Compound; Symmetry; Case; Theory; Spin magnetic moment μS on the terbium atom [μB]; experimental value
fluorite TbO2; Fm-3m, cubic; 4f electrons treated as valence; PBEsol+U; 6.34; ordered moment 6.25 μB (for Tb)